Relaxed structures from a DFT study of interstitial Na in Mg3CdTe4 (P-43m)

They can include metastable forms and reference structures, such as a clean host or a free molecule. Learned potentials proposed many of the starting structures, and made any amorphous part.

A periodic cell (Cd6Mg18NaTe24, charge +1), relaxed in r2SCAN+rVV10:
49
Lattice="6.4584 -6.4584 6.4584 6.4584 -6.4584 -6.4584 6.4584 12.9167 0" pbc="T T T"
Te 8.149 -4.811 -4.835
Te 8.069 1.652 -4.811
Te 11.31 4.86 -4.787
Mg 6.43 -3.256 -3.259
Mg 9.7 0.011 -3.267
Mg 6.45 3.25 -3.208
Mg 12.88 3.196 -3.214
Mg 9.691 6.468 -3.2
Mg 9.516 -6.589 -3.079
Mg 13.062 -3.065 -3.079
Te 11.263 -4.799 -1.7
Te 8.162 -1.714 -1.72
Te 11.295 -11.235 -1.602
Te 4.821 -4.802 -1.611
Te 11.247 1.614 -1.614
Te 4.801 1.658 -1.59
Te 8.087 4.831 -1.632
Te 14.629 -1.527 -1.5
Te 14.444 4.74 -1.509
Cd 6.565 -0.123 -0.144
Mg 3.08 3.4 -0.142
Cd 12.865 -6.402 0.017
Mg 9.695 -3.244 0.023
Mg 9.667 3.247 -0.006
Cd 6.469 6.463 -0.003
Mg 9.65 9.694 -0.001
Mg 16.181 -3.215 0.07
Cd 12.885 0.05 0.079
Mg 16.145 3.213 0.071
Cd 12.848 6.472 0.07
Te 8.078 -4.81 1.647
Te 4.777 -1.573 1.624
Na 4.852 1.602 1.593
Te 8.025 1.664 1.623
Te 4.836 4.776 1.628
Te 11.273 -8.057 1.657
Te 11.256 -1.634 1.658
Te 14.538 1.651 1.704
Te 11.229 4.815 1.677
Te 8.083 8.096 1.654
Mg 6.412 -3.21 3.196
Mg 9.687 0.064 3.203
Mg 9.66 -6.445 3.253
Mg 12.884 3.241 3.266
Mg 9.706 6.512 3.259
Te 7.984 -1.509 4.73
Te 14.537 4.832 4.829
Te 11.258 1.638 4.86
Cd 6.466 -6.449 6.455

A periodic cell (Cd6Mg18NaTe24, charge -1), relaxed in r2SCAN+rVV10:
49
Lattice="6.4584 -6.4584 6.4584 6.4584 -6.4584 -6.4584 6.4584 12.9167 0" pbc="T T T"
Cd 12.905 6.464 -6.387
Te 8.168 -4.833 -4.805
Te 8.083 1.62 -4.819
Te 11.286 4.802 -4.779
Mg 12.96 3.183 -3.264
Mg 6.532 -3.159 -3.187
Mg 9.72 -0.043 -3.244
Mg 9.707 6.459 -3.205
Mg 9.557 -6.56 -3.026
Te 4.883 -4.871 -1.654
Te 11.277 -4.747 -1.72
Te 11.285 1.645 -1.667
Te 4.707 1.892 -1.698
Te 8.188 -1.565 -1.589
Te 17.752 1.606 -1.595
Te 8.115 4.829 -1.641
Te 14.622 -1.526 -1.521
Te 14.411 4.758 -1.503
Cd 5.247 -1.186 -1.222
Mg 3.311 -3.083 -0.159
Cd 12.854 -6.386 -0.055
Mg 3.107 3.398 -0.063
Mg 9.705 -9.691 -0.002
Mg 9.67 -3.225 -0.016
Mg 16.166 -3.246 0.038
Cd 12.889 0.076 0.042
Mg 9.65 3.192 -0.005
Cd 6.504 6.439 0.036
Cd 12.857 6.476 0.122
Na 5.208 1.159 1.209
Te 11.313 -8.088 1.571
Te 11.28 -1.611 1.61
Te 8.108 1.657 1.646
Te 4.884 4.765 1.647
Te 8.166 8.142 1.551
Te 8.155 -4.871 1.673
Te 14.562 1.663 1.684
Te 11.201 4.8 1.653
Te 4.683 -1.74 1.89
Mg 12.93 -3.171 3.204
Mg 9.686 0.044 3.192
Mg 12.819 3.197 3.233
Mg 9.683 6.512 3.215
Mg 6.484 -3.289 3.257
Mg 6.668 3.323 3.308
Mg 9.751 -6.547 3.353
Te 8.023 -1.532 4.762
Te 14.379 4.824 4.796
Te 11.27 1.583 4.875

A periodic cell (Cd6Mg18NaTe24, atomic moments summing to 0.5 μB), relaxed in r2SCAN+rVV10:
49
Lattice="6.4584 -6.4584 6.4584 6.4584 -6.4584 -6.4584 6.4584 12.9167 0" pbc="T T T"
Cd 12.912 6.444 -6.444
Te 8.185 -4.867 -4.856
Te 8.089 1.62 -4.84
Te 11.3 4.832 -4.781
Mg 6.576 -3.236 -3.252
Mg 9.701 -0.025 -3.266
Mg 12.911 3.187 -3.226
Mg 9.687 6.47 -3.212
Mg 9.56 -6.558 -3.065
Te 4.848 -4.794 -1.667
Te 11.285 -4.77 -1.727
Te 4.712 1.769 -1.713
Te 11.31 -11.26 -1.599
Te 8.147 -1.616 -1.639
Te 11.25 1.63 -1.641
Te 8.109 4.822 -1.636
Te 14.622 -1.521 -1.497
Te 14.454 4.751 -1.521
Cd 5.369 -1.068 -1.079
Mg 3.102 3.378 -0.088
Mg 9.71 -9.691 0.049
Cd 12.844 -6.401 -0.029
Mg 9.696 -3.217 -0.018
Mg 16.182 -3.229 0.042
Mg 9.665 3.224 0.024
Cd 6.457 6.401 0.022
Cd 12.837 6.478 0.033
Mg 9.649 9.669 -0.024
Cd 12.87 0.066 0.059
Na 5.218 1.276 1.277
Te 11.319 -8.085 1.647
Te 8.09 -4.827 1.593
Te 11.275 -1.632 1.645
Te 8.117 1.663 1.645
Te 8.084 8.061 1.635
Te 14.545 1.663 1.682
Te 4.858 4.724 1.656
Te 11.245 4.832 1.66
Te 4.703 -1.712 1.756
Mg 9.651 -6.47 3.215
Mg 6.482 -3.253 3.227
Mg 12.951 -3.208 3.207
Mg 9.696 0.069 3.203
Mg 12.866 3.227 3.251
Mg 6.698 3.325 3.324
Mg 9.71 6.497 3.259
Te 8.022 -1.527 4.756
Te 14.51 4.818 4.816
Te 11.291 1.613 4.877

A periodic cell (Cd6Mg18NaTe24, charge +1), relaxed in r2SCAN+rVV10 with forces of up to 0.13 eV/Å left:
49
Lattice="6.4584 -6.4584 6.4584 6.4584 -6.4584 -6.4584 6.4584 12.9167 0" pbc="T T T"
Te 8.072 -4.815 -4.861
Te 11.283 -1.582 -4.861
Te 8.111 1.662 -4.845
Te 11.29 4.828 -4.835
Mg 6.455 -3.22 -3.256
Mg 12.933 -3.095 -3.261
Mg 12.919 3.226 -3.26
Mg 9.7 6.473 -3.263
Mg 9.58 -6.45 -3.235
Mg 9.69 0.031 -3.248
Te 4.839 -4.816 -1.668
Te 8.103 -1.626 -1.677
Te 11.298 1.634 -1.661
Te 4.824 1.656 -1.677
Te 8.1 4.848 -1.668
Te 11.248 -4.759 -1.632
Te 14.591 -1.611 -1.643
Te 14.538 4.802 -1.64
Cd 6.443 -0.003 -0.097
Mg 9.76 3.308 -0.088
Mg 9.64 9.641 -0.079
Mg 9.691 -9.688 -0.017
Cd 12.93 -6.447 0.047
Mg 9.648 -3.158 0.032
Mg 16.17 -3.211 -0.015
Cd 12.96 0.034 -0.032
Mg 3.291 3.189 0.039
Cd 6.483 6.487 -0.038
Cd 12.909 6.46 -0.033
Te 11.281 -8.09 1.61
Te 8.11 -4.837 1.593
Te 4.781 -1.673 1.596
Te 11.335 -1.626 1.591
Te 8.144 1.696 1.563
Te 14.566 1.652 1.622
Te 11.295 4.844 1.618
Te 8.102 8.097 1.62
Mg 9.695 -6.457 3.201
Mg 6.469 -3.324 3.215
Mg 12.942 -3.211 3.209
Na 6.495 0.037 3.214
Mg 9.818 0.025 3.188
Mg 12.935 3.251 3.195
Mg 9.701 6.473 3.201
Te 8.101 -8.075 4.791
Te 8.166 -1.663 4.823
Te 11.309 1.674 4.807
Te 11.278 8.087 4.821
Cd 12.909 6.435 6.432

A periodic cell (Cd6Mg18NaTe24, charge -1), relaxed in r2SCAN+rVV10:
49
Lattice="6.4584 -6.4584 6.4584 6.4584 -6.4584 -6.4584 6.4584 12.9167 0" pbc="T T T"
Cd 7.82 -7.816 -5.04
Te 8.007 -4.648 -4.816
Te 11.231 -1.58 -4.813
Te 11.104 4.827 -4.774
Mg 9.589 -6.402 -3.249
Mg 12.856 -3.181 -3.227
Mg 6.423 -3.133 -3.185
Mg 9.682 0.095 -3.232
Mg 12.936 3.308 -3.243
Mg 9.641 6.512 -3.191
Te 10.931 -10.902 -1.904
Te 4.75 1.741 -1.667
Te 8.023 4.85 -1.656
Te 11.227 -4.782 -1.641
Te 4.749 -4.717 -1.611
Te 14.499 -1.607 -1.634
Te 8.09 -1.527 -1.642
Te 11.281 1.707 -1.628
Te 7.955 -7.923 -1.484
Na 18.968 0.299 -0.269
Cd 6.472 0.167 -0.08
Cd 6.341 6.457 -0.079
Cd 12.861 -6.425 -0.022
Mg 9.645 -3.16 -0.023
Mg 16.073 -3.205 0.018
Mg 3.146 -3.114 0.013
Cd 12.888 0.041 -0.014
Mg 3.166 3.304 0.024
Mg 9.671 3.32 -0.024
Mg 9.565 -9.545 0.054
Cd 6.338 -6.299 0.108
Te 4.88 -1.444 1.541
Te 7.978 8.03 1.536
Te 11.26 -8.023 1.645
Te 14.478 -4.805 1.63
Te 11.231 -1.567 1.615
Te 14.51 1.65 1.634
Te 8.071 1.751 1.617
Te 8.049 -4.681 1.659
Te 11.196 4.896 1.667
Mg 9.634 -6.388 3.188
Mg 12.86 -3.175 3.19
Mg 6.393 -3.058 3.184
Mg 9.63 0.076 3.192
Mg 12.882 3.276 3.184
Mg 9.563 6.526 3.199
Te 8.03 -8.018 4.692
Te 8.07 -1.552 4.811
Te 11.209 1.701 4.787

A periodic cell (Cd6Mg18NaTe24, atomic moments summing to 0.5 μB), relaxed in r2SCAN+rVV10 with forces of up to 0.14 eV/Å left:
49
Lattice="6.4584 -6.4584 6.4584 6.4584 -6.4584 -6.4584 6.4584 12.9167 0" pbc="T T T"
Cd 7.777 -7.771 -5.064
Te 8.055 -4.74 -4.807
Te 11.234 -1.574 -4.827
Te 11.209 4.823 -4.779
Mg 9.701 -6.309 -3.16
Mg 6.42 -3.153 -3.23
Mg 12.88 -3.144 -3.226
Mg 9.646 0.056 -3.235
Mg 9.642 6.501 -3.223
Mg 12.821 3.206 -3.144
Te 10.887 -10.854 -1.977
Te 4.794 -4.772 -1.665
Te 4.762 1.744 -1.681
Te 7.96 -7.936 -1.634
Te 11.286 -4.717 -1.574
Te 8.053 -1.565 -1.641
Te 14.528 -1.57 -1.633
Te 11.207 1.643 -1.565
Te 8.047 4.873 -1.636
Na 18.931 0.381 -0.315
Mg 3.227 -3.198 -0.066
Cd 6.429 0.141 -0.078
Cd 6.349 6.499 -0.073
Mg 9.549 -9.526 -0.004
Cd 12.888 -6.417 0.02
Mg 16.104 -3.195 -0.001
Mg 9.63 -3.148 0.014
Cd 12.897 0.031 0.023
Mg 3.184 3.286 0.004
Mg 9.644 3.312 0.022
Cd 6.373 -6.345 0.064
Te 4.762 -1.454 1.539
Te 7.96 8.159 1.537
Te 11.23 -8.028 1.636
Te 14.51 -4.77 1.64
Te 11.231 -1.568 1.643
Te 8.034 1.719 1.63
Te 14.526 1.687 1.63
Te 8.038 -4.721 1.659
Te 11.223 4.897 1.667
Mg 6.38 -3.046 3.141
Mg 9.548 6.552 3.149
Mg 9.637 -6.392 3.226
Mg 12.882 -3.155 3.205
Mg 9.606 0.056 3.208
Mg 12.886 3.274 3.222
Te 8.043 -8.031 4.802
Te 8.043 -1.578 4.823
Te 11.198 1.696 4.772

A periodic cell (Cd6Mg18NaTe24, charge -1), relaxed in r2SCAN+rVV10:
49
Lattice="6.4584 -6.4584 6.4584 6.4584 -6.4584 -6.4584 6.4584 12.9167 0" pbc="T T T"
Te 8.111 -4.965 -4.893
Te 11.245 4.802 -4.771
Te 11.231 -1.617 -4.743
Mg 6.532 -3.388 -3.335
Mg 9.67 -6.505 -3.179
Mg 12.896 -3.241 -3.172
Mg 9.577 0.097 -3.17
Mg 9.668 6.507 -3.196
Mg 6.561 3.119 -3.148
Mg 12.89 3.235 -3.143
Te 8.189 -1.878 -1.753
Te 4.556 1.712 -1.771
Te 11.214 -4.829 -1.597
Te 4.75 -4.718 -1.611
Te 14.519 -1.617 -1.589
Te 11.295 1.64 -1.558
Te 17.709 1.593 -1.566
Te 14.519 4.826 -1.558
Te 8.109 4.891 -1.589
Te 8.145 11.208 -1.618
Cd 7.647 1.207 -1.199
Na 5.324 -1.138 -1.116
Cd 12.873 -6.492 -0.069
Mg 16.147 -3.228 -0.039
Cd 6.396 6.411 0.036
Cd 12.773 6.445 -0.031
Mg 9.689 -9.677 0.06
Mg 9.71 -3.225 0.089
Cd 12.883 -0.019 0.062
Mg 9.545 3.122 0.074
Mg 3.211 3.243 0.061
Mg 9.594 9.627 0.239
Te 14.534 -4.835 1.492
Te 7.934 -4.793 1.555
Te 11.214 4.794 1.646
Te 11.283 -8.084 1.715
Te 4.776 -1.672 1.74
Te 11.325 -1.665 1.736
Te 14.538 1.646 1.655
Te 7.987 8.019 1.744
Te 7.999 1.548 1.791
Mg 9.493 -6.397 3.113
Mg 12.902 3.234 3.231
Mg 6.39 -3.255 3.28
Mg 9.674 -0.011 3.285
Mg 9.667 6.43 3.276
Te 8.069 -1.692 4.848
Te 11.309 1.632 4.839
Cd 12.89 6.342 6.434

A periodic cell (Cd6Mg18NaTe24, charge -1), relaxed in r2SCAN+rVV10:
49
Lattice="6.4584 -6.4584 6.4584 6.4584 -6.4584 -6.4584 6.4584 12.9167 0" pbc="T T T"
Na 7.644 -1.19 -5.205
Te 8.094 -4.772 -4.897
Te 11.245 -1.602 -4.868
Te 11.351 4.846 -4.875
Te 8.377 1.7 -4.743
Mg 9.726 -6.437 -3.358
Mg 12.974 3.246 -3.285
Mg 9.661 6.347 -3.245
Mg 6.375 -3.456 -3.127
Mg 9.871 0.09 -3.1
Te 11.367 -4.903 -1.832
Te 8.163 -8.09 -1.699
Te 8.135 -1.7 -1.746
Te 14.567 -1.694 -1.7
Te 8.004 4.725 -1.713
Te 11.451 1.692 -1.561
Te 11.223 7.907 -1.558
Te 4.933 1.513 -1.523
Mg 3.311 3.195 -0.162
Mg 9.784 -3.348 -0.113
Mg 16.237 -3.23 -0.058
Mg 9.67 3.219 -0.068
Mg 16.161 3.152 -0.072
Cd 6.478 6.422 -0.053
Mg 9.671 9.672 -0.069
Cd 6.575 -0.148 0.046
Cd 13.005 -0.077 0.015
Cd 12.952 6.332 0.026
Cd 11.736 -5.306 1.114
Te 8.044 -4.837 1.562
Te 4.831 -1.727 1.592
Te 11.237 -1.588 1.558
Te 8.153 1.604 1.591
Te 14.6 1.579 1.619
Te 11.277 4.74 1.627
Te 8.105 8.063 1.589
Te 11.229 -8.382 1.718
Mg 9.836 -6.379 3.102
Mg 12.794 -3.393 3.071
Mg 6.446 3.203 3.107
Mg 6.511 -3.238 3.226
Mg 9.693 -0.023 3.239
Mg 12.991 3.21 3.203
Mg 9.696 6.418 3.18
Te 8.159 -8.045 4.739
Te 11.294 8.045 4.747
Te 8.115 -1.645 4.786
Te 11.344 1.624 4.769
Cd 6.51 -6.453 6.386

A periodic cell (Cd6Mg18NaTe24, charge -1), relaxed in r2SCAN+rVV10:
49
Lattice="6.4584 -6.4584 6.4584 6.4584 -6.4584 -6.4584 6.4584 12.9167 0" pbc="T T T"
Cd 6.458 -6.444 -6.371
Te 8.161 -4.817 -4.787
Te 8.087 1.61 -4.824
Te 11.277 4.802 -4.788
Mg 12.947 3.187 -3.266
Mg 6.508 -3.148 -3.164
Mg 9.72 -0.05 -3.248
Mg 9.689 6.452 -3.222
Mg 9.555 -6.544 -3.026
Te 11.279 -4.738 -1.72
Te 11.278 1.648 -1.669
Te 4.674 1.888 -1.721
Te 11.322 8.036 -1.66
Te 8.186 -1.567 -1.584
Te 17.763 1.607 -1.59
Te 8.107 4.824 -1.644
Te 14.617 -1.53 -1.52
Te 14.41 4.765 -1.513
Cd 5.24 -1.195 -1.216
Cd 12.847 -6.385 -0.061
Mg 3.307 -3.101 -0.136
Mg 9.705 -9.686 -0.017
Mg 16.162 -3.253 0.027
Mg 9.679 -3.218 -0.005
Cd 12.889 0.085 0.039
Mg 9.664 3.212 -0.004
Mg 3.1 3.397 -0.048
Cd 6.508 6.439 0.039
Cd 12.864 6.49 0.111
Na 5.258 1.142 1.161
Te 11.31 -8.088 1.567
Te 11.296 -1.613 1.615
Te 4.889 4.758 1.646
Te 8.162 8.134 1.569
Te 8.153 -4.867 1.668
Te 8.133 1.668 1.653
Te 14.56 1.678 1.676
Te 11.213 4.816 1.653
Te 4.678 -1.737 1.897
Mg 12.932 -3.192 3.205
Mg 9.695 0.033 3.192
Mg 12.818 3.202 3.237
Mg 9.688 6.509 3.232
Mg 9.737 -6.564 3.342
Mg 6.488 -3.288 3.256
Mg 6.672 3.316 3.303
Te 8.026 -1.533 4.764
Te 14.382 4.815 4.815
Te 11.275 1.578 4.874

A periodic cell (Cd12Mg36NaTe48, charge +1), relaxed in r2SCAN+rVV10:
97
Lattice="6.4584 12.9167 6.4584 6.4584 6.4584 -12.9167 -6.4584 12.9167 -6.4584" pbc="T T T"
Mg 3.079 19.242 -16.019
Te 1.536 17.657 -14.46
Cd 6.418 12.979 -12.928
Mg 3.231 16.117 -12.874
Cd -0.042 19.396 -12.868
Mg 3.227 22.605 -12.944
Cd 6.425 25.89 -12.886
Te 4.849 11.26 -11.327
Te 1.614 14.529 -11.269
Te -1.668 17.729 -11.276
Te 4.827 17.751 -11.296
Te 1.644 21.017 -11.296
Te 4.822 24.185 -11.307
Mg 6.475 9.674 -9.721
Mg 3.285 12.922 -9.744
Mg 6.468 16.145 -9.71
Mg -0.005 16.155 -9.696
Mg 3.231 19.379 -9.695
Mg 6.451 22.603 -9.694
Mg 3.217 25.813 -9.709
Mg 6.409 29.031 -9.698
Te 1.73 11.185 -8.215
Te 4.846 8.069 -8.137
Te 8.109 11.272 -8.142
Te 4.831 14.549 -8.117
Te -1.649 14.551 -8.074
Te 1.632 17.741 -8.114
Te 8.09 17.733 -8.112
Te 4.815 21.013 -8.102
Te 1.626 24.193 -8.109
Te 8.088 24.199 -8.109
Te 4.793 27.445 -8.102
Cd 0.143 12.773 -6.636
Mg -3.37 16.295 -6.615
Mg 3.285 9.655 -6.474
Cd 6.492 12.907 -6.503
Mg 9.688 16.14 -6.486
Mg 3.236 16.15 -6.494
Cd 0.004 19.396 -6.502
Cd 6.447 19.359 -6.488
Mg 3.216 22.604 -6.473
Mg 9.68 22.596 -6.489
Cd 6.449 25.827 -6.478
Te 1.614 8.129 -4.87
Te -1.652 11.337 -4.855
Te 4.836 11.293 -4.86
Te -4.771 14.537 -4.862
Na -1.583 14.501 -4.892
Te 8.105 14.541 -4.852
Te 1.592 14.559 -4.856
Te -1.619 17.695 -4.864
Te 11.29 17.735 -4.85
Te 8.104 20.981 -4.863
Te 4.814 17.731 -4.842
Te 1.622 21.005 -4.84
Te 4.815 24.2 -4.838
Mg 3.222 6.513 -3.284
Mg -0.014 9.707 -3.259
Mg 3.236 12.92 -3.268
Mg 6.465 16.134 -3.265
Mg 3.261 19.409 -3.262
Mg 9.684 19.353 -3.255
Mg -0.022 22.61 -3.271
Mg 6.445 22.561 -3.305
Mg 3.215 25.826 -3.252
Mg 6.456 9.696 -3.249
Mg 0.141 16.294 -3.109
Te 1.537 4.92 -1.745
Te -1.664 8.13 -1.669
Te 4.81 8.105 -1.659
Te 1.619 11.305 -1.68
Te -1.634 14.552 -1.707
Te 4.819 14.552 -1.67
Te 8.088 17.732 -1.661
Te -1.641 21.006 -1.675
Te 1.623 24.191 -1.672
Te 1.718 17.84 -1.552
Te 4.831 21.035 -1.645
Mg 3.208 9.72 -0.046
Cd 0.003 12.921 -0.013
Cd 6.452 12.915 -0.027
Mg 3.263 16.123 0.012
Mg 9.67 16.141 -0.02
Cd 6.462 19.372 -0.035
Mg 3.207 22.613 -0.032
Te 1.648 8.102 1.601
Te 4.806 11.291 1.601
Te 8.087 14.546 1.617
Te 1.626 14.556 1.62
Te 4.823 17.762 1.614
Te 1.641 21.039 1.641
Mg 3.235 6.455 3.185
Mg 3.219 12.908 3.212
Mg 6.422 16.126 3.176
Mg 3.217 19.372 3.218
Te 4.82 14.546 4.803
Cd 6.454 12.902 6.42

A periodic cell (Cd12Mg36NaTe48, charge -1), relaxed in r2SCAN+rVV10:
97
Lattice="6.4584 12.9167 6.4584 6.4584 6.4584 -12.9167 -6.4584 12.9167 -6.4584" pbc="T T T"
Te 1.632 21.04 -17.739
Mg -0.038 16.24 -16.202
Mg 3.197 19.409 -16.127
Te 1.596 17.786 -14.553
Te 4.798 14.589 -14.54
Te 4.794 21.053 -14.544
Te 4.792 27.496 -14.535
Cd 6.423 6.553 -12.945
Mg 3.199 9.718 -12.887
Mg 3.201 16.201 -12.905
Cd -0.051 19.421 -12.93
Mg 3.205 22.634 -12.893
Cd 6.421 25.88 -12.864
Cd 1.4 11.497 -11.485
Te 4.925 11.324 -11.296
Te 1.624 14.692 -11.259
Te -1.674 17.784 -11.292
Te 4.812 17.798 -11.293
Te 1.602 21.031 -11.278
Te 4.78 24.226 -11.259
Te 8.082 27.511 -11.261
Mg 0.011 9.719 -9.683
Mg 6.471 9.713 -9.678
Mg -3.27 12.932 -9.66
Mg 3.17 12.907 -9.712
Mg 9.655 12.948 -9.666
Mg -0.022 16.204 -9.685
Mg 6.413 16.166 -9.706
Mg 3.197 19.397 -9.685
Mg 9.663 19.402 -9.684
Mg 6.439 22.606 -9.697
Mg 3.132 25.893 -9.741
Te 4.555 27.748 -8.337
Te 8.104 24.184 -8.203
Te 4.78 8.14 -8.104
Te 8.073 11.312 -8.065
Te -1.651 14.587 -8.09
Te 4.754 14.58 -8.128
Te 1.587 17.797 -8.073
Te 8.055 17.754 -8.121
Te 4.781 21.031 -8.086
Te 11.245 21.069 -8.118
Te 1.613 24.232 -8.092
Te 1.594 11.325 -7.95
Na 6.165 26.066 -6.695
Cd -0.058 6.551 -6.456
Mg -3.268 9.733 -6.452
Cd 6.377 12.956 -6.498
Mg -3.248 16.173 -6.462
Mg 3.177 16.169 -6.472
Mg 9.644 16.184 -6.458
Cd 6.396 19.348 -6.471
Mg 3.211 9.713 -6.407
Cd -0.047 12.983 -6.389
Cd -0.054 19.405 -6.434
Mg 3.172 22.607 -6.432
Te 7.994 14.598 -4.876
Te 11.259 17.816 -4.891
Te 1.603 8.124 -4.793
Te -1.682 11.315 -4.798
Te 4.815 11.315 -4.799
Te 1.606 14.615 -4.781
Te -1.68 17.765 -4.803
Te 4.749 17.754 -4.817
Te 8.055 20.912 -4.833
Te 1.572 21.021 -4.797
Te 4.675 24.175 -4.769
Mg -0.023 3.27 -3.24
Mg -3.235 6.474 -3.234
Mg 3.214 6.49 -3.231
Mg -0.036 9.723 -3.22
Mg 6.449 9.717 -3.215
Mg 3.212 12.957 -3.224
Mg -0.028 16.209 -3.193
Mg 6.417 16.187 -3.228
Mg 3.194 19.41 -3.21
Mg 9.668 19.357 -3.221
Mg -0.028 22.64 -3.204
Te 1.632 4.847 -1.648
Te 4.797 8.131 -1.631
Te 1.616 11.315 -1.645
Te 4.8 14.585 -1.621
Te 1.601 17.791 -1.595
Te 7.996 17.819 -1.628
Te 4.773 21.071 -1.637
Te 1.583 24.242 -1.605
Cd 0.036 6.518 -0.021
Mg 3.222 9.743 0.001
Cd -0.013 12.953 -0.013
Cd 6.461 12.964 0.009
Mg 3.21 16.186 0.017
Mg 9.601 16.235 -0.016
Te 1.642 8.146 1.641
Te 4.818 11.322 1.639
Te 1.62 14.565 1.619
Te 8.085 14.595 1.649
Te 4.821 17.784 1.619

A periodic cell (Cd12Mg36NaTe48, atomic moments summing to 0.4 μB), relaxed in r2SCAN+rVV10:
97
Lattice="6.4584 12.9167 6.4584 6.4584 6.4584 -12.9167 -6.4584 12.9167 -6.4584" pbc="T T T"
Mg 3.227 12.933 -16.138
Mg 3.103 19.281 -16.003
Te 4.807 14.585 -14.543
Te 1.54 17.694 -14.445
Mg 3.243 22.601 -12.953
Mg 3.245 9.698 -12.929
Cd 0.007 12.922 -12.925
Cd 6.422 12.967 -12.892
Mg 3.235 16.142 -12.871
Cd -0.045 19.425 -12.872
Cd 6.411 25.881 -12.866
Te 4.847 11.273 -11.286
Te 1.636 14.544 -11.265
Te -1.664 17.759 -11.275
Te 4.839 17.77 -11.295
Te 1.652 21.029 -11.29
Te 4.807 24.186 -11.282
Te 8.08 27.484 -11.261
Mg 3.245 6.459 -9.689
Mg 0.103 9.685 -9.716
Mg 6.493 9.673 -9.713
Mg 3.258 12.923 -9.691
Mg 0.016 16.187 -9.709
Mg 6.468 16.154 -9.702
Mg 3.235 19.388 -9.686
Mg 0.009 22.616 -9.685
Mg 6.458 22.611 -9.684
Mg 3.212 25.825 -9.687
Mg 6.426 29.047 -9.676
Te -1.73 14.685 -8.161
Te 4.839 8.11 -8.114
Te 1.704 11.295 -8.105
Te 8.098 11.28 -8.111
Te 4.834 14.576 -8.106
Te 8.097 17.742 -8.105
Te 1.647 17.751 -8.101
Te 4.826 21.018 -8.093
Te 1.637 24.196 -8.08
Te 8.1 24.203 -8.098
Te 4.799 27.458 -8.087
Cd -1.044 11.86 -7.53
Mg -3.354 16.291 -6.556
Cd 0.007 6.477 -6.475
Mg 3.254 9.712 -6.465
Cd 6.462 12.922 -6.48
Mg 9.683 16.147 -6.471
Cd -0.003 19.362 -6.463
Cd 6.46 19.372 -6.475
Mg 3.239 22.606 -6.452
Mg 3.218 16.142 -6.441
Na -1.247 14.203 -5.183
Te 1.635 8.13 -4.85
Te -4.76 14.532 -4.85
Te 8.129 20.98 -4.866
Te 4.844 11.295 -4.82
Te 1.656 14.564 -4.834
Te 8.096 14.555 -4.83
Te -1.599 17.668 -4.828
Te 11.287 17.735 -4.826
Te 4.835 17.758 -4.84
Te 1.629 21.004 -4.824
Te 4.851 24.191 -4.833
Te -1.734 11.228 -4.705
Mg 3.226 6.512 -3.252
Mg 3.233 12.969 -3.257
Mg -3.211 19.341 -3.256
Mg -0.031 22.594 -3.254
Mg 0.024 9.692 -3.206
Mg 0.23 16.232 -3.158
Mg 6.459 16.163 -3.24
Mg 3.266 19.399 -3.241
Mg 3.211 25.819 -3.245
Te 1.55 4.927 -1.695
Te 1.65 11.311 -1.651
Te -1.608 14.57 -1.722
Te -1.654 20.998 -1.655
Te 4.859 21.035 -1.657
Te 1.585 24.188 -1.657
Te 4.827 8.101 -1.631
Te 4.836 14.572 -1.634
Te 8.1 17.753 -1.644
Te 1.698 17.851 -1.535
Mg 3.22 9.707 -0.017
Cd 0 12.941 -0.039
Cd 6.449 12.921 -0.015
Mg 3.262 16.151 0.025
Mg 9.673 16.153 -0.001
Mg 3.205 22.599 -0.024
Te 1.659 8.092 1.631
Te 4.813 11.29 1.618
Te 8.08 14.546 1.617
Te 1.63 14.565 1.628
Te 4.831 17.776 1.638
Mg 3.223 12.918 3.217
Mg 6.447 16.147 3.196
Te 4.826 14.563 4.805
Cd 6.445 12.916 6.445

A periodic cell (Cd6Mg18NaTe24, charge +1), relaxed in r2SCAN+rVV10:
49
Lattice="6.4584 -6.4584 6.4584 6.4584 -6.4584 -6.4584 6.4584 12.9167 0" pbc="T T T"
Te 8.111 1.631 -4.857
Te 11.324 4.857 -4.861
Te 8.108 -4.782 -4.833
Te 11.297 -1.615 -4.844
Mg 9.697 -6.42 -3.255
Mg 6.484 -3.179 -3.256
Mg 9.705 0.014 -3.252
Mg 9.813 6.521 -3.263
Mg 6.487 3.144 -3.224
Mg 12.934 3.273 -3.238
Te 8.104 -8.05 -1.661
Te 11.294 -4.794 -1.656
Te 8.107 -1.59 -1.655
Te 14.569 -1.616 -1.675
Te 11.287 1.666 -1.67
Te 4.859 -4.755 -1.644
Te 1.665 -1.582 -1.639
Te 4.82 1.651 -1.625
Te 8.182 4.809 -1.618
Mg 9.758 -9.594 -0.07
Mg 9.642 -3.25 -0.068
Cd 12.922 0.016 -0.096
Cd 6.485 -6.412 -0.034
Cd 12.907 -6.44 -0.032
Mg 3.249 -3.187 -0.015
Mg 16.107 -3.148 0.038
Cd 6.452 0.005 -0.015
Mg 3.233 3.256 -0.01
Mg 9.749 3.189 0.052
Cd 6.486 6.49 0.061
Te 11.292 -8.05 1.631
Te 8.099 -4.796 1.623
Te 11.253 -1.657 1.606
Te 4.825 -1.606 1.628
Te 8.076 1.653 1.618
Te 14.59 1.724 1.575
Te 11.273 4.898 1.597
Te 8.112 8.148 1.626
Mg 9.699 -6.417 3.207
Mg 6.46 -3.202 3.199
Mg 9.606 0.007 3.216
Na 12.957 0.026 3.221
Mg 6.456 3.251 3.208
Mg 12.913 3.396 3.214
Mg 9.693 6.515 3.217
Te 4.842 -4.793 4.802
Te 8.083 -1.632 4.822
Te 11.25 1.703 4.839
Cd 6.491 -6.397 6.435
